DFT results

We ran PBEsol ΔSCF on r²SCAN+rVV10 geometries on a Mo atom (in Cl3HMoO; bonded to O and 3 Cl, and to 2 O of the surface) of the adsorbed product of the step O-MoCl4* + H2O → O-MoCl3(OH)* + HCl (earlier: MoCl5 binds at O-H and loses Cl as HCl) on hydroxylated monoclinic HfO2(-111), with 2.3 terminal OH and 2.3 bridging OH per nm² (coverage 0.76 per nm²) (remark: its lab check passed, but had no case like this; its calibration, in a metal, may not carry over; the product may have lower forms; about the mean of a spin-split line; functionals disagree widely; less sure for a transition metal in a compound) and found that its Mo 3d5/2 core-level binding energy (CLBE, from the surface's pre-adsorption vacuum level, aligned to one measured peak) is 236.46 eV. We ran r²SCAN ΔSCF on r²SCAN+rVV10 geometries on a Mo atom (bonded to 4 N, and to 2 Mo of the surface) of intact adsorbed Mo(NtBu)2(NMe2)2 on bare Mo(110) (coverage 0.65 per nm²) (remark: its lab check passed, but had no case like this; at best metastable, as a reacted form is lower; less sure for a transition metal in a compound) and found that its BE(Mo 3d5/2) relative to the Fermi edge with single-line experimental calibration is 228.27 eV, its XPS chemical shift of Mo 3d5/2 from the substrate component is 0.37 eV, its initial-state contribution to the Mo 3d5/2 core-level shift relative to the substrate peak is 0.51 eV and its ΔBE_final(Mo 3d5/2) vs. substrate peak is -0.14 eV.